First-principles data

crystal  case  functional  remark  result
Ti at the Cu(111)/TaN(0001) coincidence interface with N-terminated WC-type TaN  area per solute 0.66 nm², supercell with 4:3 surface cells, rotation angle 30°, in-plane strains in TaN of -0.6% and -0.6%  RPBE  not checked against measurements; an idealized interface, with no sites tried inside the TaN; the two sides sheared, so it depends on the coverage  energy change on moving the solute from a substitutional site in bulk Cu to the most stable segregation site -3.06 eV
N on O's site in amorphous InGaZnO4  at an O site originally bonded to Ga at 1.85 Å, Ga at 1.86 Å, Zn at 2.11 Å, Fermi level at the conduction band minimum, against ½N2 and ½O2  HSE06  a learned potential made the glass; not checked against measurements, and a related check on crystals missed; one site in one model; includes a lasting rearrangement of the glass  E_form, charge state +1 5.16 eV
reaction Ru(Me-amd)2(CO)2* + H* → Ru(Me-amd)(CO)2* + HMe-amd* on Ru(0001)  HMe-amd: N,N'-dimethylacetamidine, Me-amd: N,N'-dimethylacetamidinate  harmonic transition-state theory on optB88-vdW//rev-vdW-DF2  the same calculation in rev-vdW-DF2 missed its lab check on barriers; the saddle is only one stage's, and another may be higher; DFT didn't follow the whole path  log₁₀(k1/s⁻¹), forward step, per site with θ = 1 for each adsorbed reactant, T = 200 °C 6.1; log₁₀(k1/s⁻¹), forward step, per site with θ = 1 for each adsorbed reactant, T = 300 °C 7.5; log₁₀(k1/s⁻¹), forward step, per site with θ = 1 for each adsorbed reactant, T = 400 °C 8.5; log10 of the site-normalized backward rate constant in s⁻¹ at unit coverages, 300 °C -1.6
tetragonal (P42/nmc) ZrO2 doped with 12.5 cation% Si clustered on neighboring cation sites  fully relaxed Zr28Si4O64 supercell  r²SCAN+rVV10  the tetragonal cell is distorted, and is tetragonal only on average  average Z*_Born(Si) 4.03 e; average Z*_Born(Zr) 5.36 e; average Z*_Born(O) -2.60 e
gas-phase dissociation NiCl2(NHMe2)⁺ (in loosely held pieces) → NiCl2⁺ + HNMe2  -  ωB97M-V//ωB97X-D3(BJ)  not checked against measurements; a ground state's spin is unsure; spin-contaminated  dissociation energy at 0 K 3.46 eV
TiO2 (brookite, 16 f.u.) with Al-for-Ti substitution (×2) and O vacancy (×1)  single stress-free SQS cell, P1  HSE06 on r²SCAN+rVV10 geometries  not checked against measurements; the brookite cell's phonons weren't tested  theoretical band-gap energy 3.97 eV
adsorbate-free Mo(110)  C atom (bonded to 3 H and O) of intact adsorbed MeOH, surface coverage 0.89 nm⁻²  r²SCAN+rVV10  at best metastable, as a reacted form is lower  C–H bond length 1.09 Å; C–O bond length 1.44 Å; height relative to the topmost heavy atom of the surface before adsorption 3.3 Å
monoclinic (P21/c) Hf0.5Zr0.5O2 with Mg on 3.12% of the cation sites and compensating vacancies on 1.56% of the O sites  clamped to the polar phase's (001) plane at 0% biaxial strain, in its own lowest orientation, one quasi-random Zr16Hf15MgO63 cell  r2SCAN  not checked against measurements  average clamped static dielectric constant 18.6; static relative permittivity perpendicular to the film plane, strain held fixed, long axis along the normal and twofold axis lying in the plane 15.8; direction-averaged optical permittivity 4.66; smallest principal component of the clamped static dielectric tensor 15.4; intermediate principal static dielectric constant (strain-clamped) 20.1; highest principal component of the static clamped-strain permittivity 20.4
extra In atom in OSG (SiCOH) with a methyl group on every Si  charge q = +1, average of all cells  PBEsol on r²SCAN geometries  not checked against measurements; the glass is a bond-switching model  Em (10 Å, from lowest-energy site) 0.80 eV
gas-phase reaction GeCl3Br → GeCl2Br + Cl  -  ωB97M(2)//PBE0-D3(BJ)  -  reaction enthalpy for bond cleavage at 298 K 370.2 kJ mol⁻¹
non-crystalline SiO2 carrying 4.1 OH per nm² of surface  Ru atom (in a molecule with no bond to the surface; bonded to 8 C) of intact adsorbed RuCpEt(CO)2, surface coverage 0.69 nm⁻²  PBEsol ΔSCF on r²SCAN+rVV10 geometries  its lab check passed, but had no case like this; one small patch, and a learned potential made the glass; the surface is metastable, as it has a lower form; its calibration, in a metal, may not carry over; less sure for a transition metal in a compound  Ru 3d5/2 binding energy (referenced to the vacuum level of the adsorbate-free surface, calibrated to one measured line) 286.63 eV
acid hydrolysis of the Si–O bond in the SiO2 cluster model Si(OH)2F-OSiH3 by aqueous H3O⁺  1 M etchant, 4 more waters treated explicitly, associative channel, distinct from the lowest-lying path found  PBE0-D3(BJ)/SMD//B3LYP-D4  this method missed its lab check; probably too high, as the hydronium must stay beside the bond  maximum Gibbs energy rise from the reactants or any minimum to a later transition state at 25 °C 69.7 kJ mol⁻¹
Si dangling bond (three C back-bonds) near the nitrided SiO2/4H-SiC(0001) and (000-1) interfaces  0.7 Å into the 4H-SiC from interface 1, the Si face, (0001), of 4H-SiC against nitrided SiO2, total charge 0, reaction: Si-H + H′2 → Si-H′ + HH′  HSE06 + transition-state theory with a kT/h prefactor  one path at one site in one model; this method missed its lab check  log10 of the ZPE-corrected forward rate constant in s⁻¹ at 125 °C -17.3; log10 of the ZPE-corrected forward rate constant in s⁻¹ at 400 °C -4.7; log10(k_rev/s⁻¹) with zero-point energy correction at 125 °C -17.3; log10(k_rev/s⁻¹) with zero-point energy correction at 400 °C -4.8
SnCl4 adsorbed on the clean, buckled-dimer Si(100)-p(2×2) surface  coverage 0.85 per nm², reacted: split into SnCl2 (on Si) and 2 × Cl (on Si), 2 Sn-Cl bonds opened  r²SCAN+rVV10  this method missed its lab check; other products may be lower  reactive chemisorption energy, gas-phase reference (negative = exothermic) -5.21 eV
CHF3 adsorbed on the clean, buckled-dimer Ge(100)-p(2×2) surface  molecular adsorbate, areal density 0.78 nm⁻²  r²SCAN+rVV10  -  net Bader charge of the adsorbate -0.05 e; adsorption-induced vacuum level shift -0.18 eV
*SiH3CH3 → *CH3 + *SiH3 on the Si-terminated (111) facet of NiSi2  -  optB88-vdW//rev-vdW-DF2  the same calculation in rev-vdW-DF2 missed its lab check  activation energy (Ea) relative to the adsorbed reactant state 1.68 eV; transition-state energy relative to the gas-phase reactant 1.33 eV
adsorbate-free Cu(111)  Ru atom (in C5H5Ru; bonded to 5 C, and to 4 Cu of the surface) of the adsorbed product of the step RuCp2 → Ru(C5H5)* + C5H5*, surface coverage 1.14 nm⁻²  RPBE ΔSCF on r²SCAN+rVV10 geometries  not checked against measurements; the product may have lower forms; less sure for a transition metal in a compound  core-level Ru 3d5/2 binding-energy shift (relative to Ru bonded to 10 C in gaseous RuCp2, after adding the adsorbate-free surface's work function) -1.69 eV
reaction Rh(cyclo[CCHCHCHCH])(C2H4)2* → Rh(C2H4)2* + cyclo[CCHCHCHCH]* on Si-terminated MnP-type RhSi(011) (axes b < a < c)  -  harmonic transition-state theory on r²SCAN+rVV10//rev-vdW-DF2  the same calculation in rev-vdW-DF2 missed its lab check on barriers; the saddle has no imaginary mode on a rigid slab; the barrier may be too low, as DFT didn't follow the whole path  log10 k_fwd (s⁻¹) at 200 °C 2.3; log10 k_fwd (s⁻¹) at 300 °C 4.0; log10 k_fwd (s⁻¹) at 400 °C 5.3; log10 of the site-normalized backward rate constant in s⁻¹ at unit coverages, 300 °C -0.1
gas-phase reaction Bi(OMe)3 + H2O → Bi(OH)(OMe)2 + MeOH  -  ωB97M(2)//PBE0-D3(BJ)  not checked against measurements  ΔH_rxn at 298 K 3.5 kJ mol⁻¹
aqueous etch step in which F⁻ breaks the Ge-O bond of GeH3-OH  with 3 extra explicit water molecules and 1 M etchant, via an associative route  PBE0-D3(BJ)/SMD//B3LYP-D4  this method missed its lab check  ΔG(separated reactants → reactant complex) at 25 °C 25.3 kJ mol⁻¹; free energy ΔG of the reaction intermediate referenced to infinitely separated reactants (adduct, 25 °C) 41.9 kJ mol⁻¹; relative Gibbs energy of the post-reaction complex (25 °C, separated reactants as zero) 42.1 kJ mol⁻¹
otherwise clean Si(001)-2×1, with one C atom in the nearest like top site that isn't bonded to the site  reaction SiH3* → SiH2* + H* (decomposition of an adsorbed fragment; the group's H moves to a surface Si atom that is three or more bonds from its site, and its Si atom bonds to a surface Si atom that is bonded to its site) at the two atoms of one dimer (Si-SiH3 and Si-H), 2.36 nm² cell  rev-vdW-DF2//r²SCAN+rVV10  not checked against measurements; a bare dimer is flat rather than buckled in some state; its electronic state is in doubt; other bonds change too; the product isn't quite the equation's  reaction energy (ΔE_rxn) 1.00 eV
peroxide state of self-trapped holes (charge +2) in amorphous Ga-Zn oxide with cation ratio Ga:Zn = 5:1  on atoms within a few Å of an O site at the top of the valence band, originally bonded to Ga at 1.86 Å, Zn at 1.96 Å, Zn at 1.97 Å, Ga at 2.14 Å, Fermi level at the conduction band minimum, against the perfect film  HSE06  a learned potential made the glass; not checked against measurements, and a related check on crystals missed; one site in one model  E_form, charge state +2 4.85 eV
the reactant complex of the gas-phase protolysis MoCp(CO)2(NO) + HCOOH → Mo(HCOO)(CO)2(NO) + CpH  singlet  ωB97X-D3(BJ)  -  entropy minus the summed entropies of the isolated reactants, all at 1 bar and 298 K -152.6 J/(mol K); total Hirshfeld charge of the reactant 1 fragment 0.04 e
amorphous In-Zn oxide (In:Zn = 2:1)  In atom (with a share of the trapped electrons; neighbours O at 2.21, 2.22, 2.25 and 2.36 Å; nearest metal Zn at 2.72 Å; 1.84 Å from the defect) at an O vacancy holding one H (charge -1; as H on metal; the missing O was bonded to 3 In and 1 Zn; nearest metals Zn at 1.8 Å, In at 1.8 Å, In at 2.2 Å, Zn at 2.9 Å and In at 3.2 Å)  LAK ΔSCF on r²SCAN geometries  not checked against measurements; a learned potential made the glass; it may ionize in a larger cell; metals trap two of the electrons, and in HSE06 such forms are almost never as stable as charge +1; without the cell's charged background, about 0.2 eV higher per unit of positive charge  ΔBE(In 3d) relative to the In mean in the defect-free film -0.21 eV
acid hydrolysis of the Zr–O bond in the ZrO2 cluster model Zr(OH)2F-OZr(OH)3 by aqueous H3O⁺  hydrolysis in 1 M etchant with 3 extra explicit solvent waters  ωB97M-V/SMD//B3LYP-D4  this method missed its lab check; the metal has fewer neighbors than in many solids, so may react far more easily than its film; the metal may hold too few waters; ωB97M-V's barriers on metals are below measured ones; forms with a further bridge, which can be much lower, were left out  maximum Gibbs energy rise from the reactants or any minimum to a later transition state at 25 °C 61.0 kJ mol⁻¹; common logarithm of the transition-state theory (TST) rate per bond per second in 1 molar etchant at 25 °C 2.1
H-adsorbed Ir(100) (θ = 3.4 H/nm², initially adsorbate-free surface)  cell area 1.18 nm²  r²SCAN+rVV10  this method missed its lab check on level shifts  vacuum level relative to the Fermi level 5.68 eV; shift in work function (ΔΦ) caused by the surface modification -0.06 eV
beta-Si3N4  indium at the silicon position (In_Si), charge state -3, off-site In (interstitial–vacancy-like), free-carrier scattering neglected, defect concentration 1×10²⁰ cm⁻³, directionally averaged  HSE06 (partly with r²SCAN force constants) + T-matrix and Boltzmann transport  the same calculation in r2SCAN missed its lab check on dopants that give free carriers; the defect's scattering is probably a little low; this method makes the pure crystal's conductivity far too high  κL (300 K, boundary MFP 20 nm) 15.3 W/(m K); κL (300 K, boundary MFP 100 nm) 26.1 W/(m K); κL (300 K, boundary MFP 1000 nm) 38.6 W/(m K)
the reaction CH3OH* → CH3O* + H* on Al-terminated γ-TiAl(110)  -  rev-vdW-DF2  not checked against measurements  reaction energy relative to isolated adsorbed species, without coadsorbate interactions -1.24 eV
gas-phase electron-impact dissociative ionization e + MoF2Cl → MoF2⁺ + Cl + 2e  -  ωB97M-V//ωB97X-D3(BJ)  not checked against measurements  thermodynamic threshold (T = 0 K) 12.84 eV
gaseous [Al(OMe)3]2  -  PBE0-D3(BJ)  -  shortest Al-O bond in the coordination sphere of the central atom 1.690 Å; longest Al–O distance from central atom to ligand 1.831 Å; IAO partial charge of the central Al atom 1.43 e; QTAIM atomic charge q(Al) at the central atom 2.55 e; central atom–central atom distance 2.768 Å
gaseous PFCl2  name: dichlorofluorophosphine  CCSD(T)//ωB97X-D3(BJ)  not checked against measurements  adiabatic ionization energy 10.16 eV; adiabatic electron affinity 1.06 eV; VDE (anion) 3.61 eV
H-covered In0.5Ga0.5P(001)-2×2  band of the antisymmetric P-H stretch of PH2 bonded to P (one mode per cell) at the reacting site after the step PH3(g) + H* → PH2* + H2(g) (at a surface P atom; with one H on each dimer), simulation cell of 1.3 nm²  rev-vdW-DF2  the product may have lower forms  harmonic normal-mode frequency 2291 cm^-1